First-principles data

Within HSE03, P substituting for N in Ca2PtAuN (space group P4/mmm) (1 in 8) is found to have a near-Fermi-level density of states (DOS, window half-width ≈ 0.4 eV) of 0.389 states/eV per atom. A Cu_Au center in Sr₈RhAu₂ (space group C2/m, #12) (substitution level 1/6) was studied in optB88-vdW, where its near-Fermi-level density of states (DOS, window half-width ≈ 0.4 eV) equals 0.666 states/eV per atom. A neutral Ta-on-Nb antisite (site 1 of 3) in Hf4TaNb3N8 (space group Pm) (32-atom cell) was studied in r²SCAN, where its near-Fermi-level density of states (DOS, window half-width ≈ 0.4 eV) equals 0.247 states/eV per atom. Li2ZrCoCu2Al3 (space group Amm2) was studied in DFT-LDA, where its near-Fermi-level density of states (DOS, window half-width ≈ 0.4 eV) equals 0.562 states/eV per atom.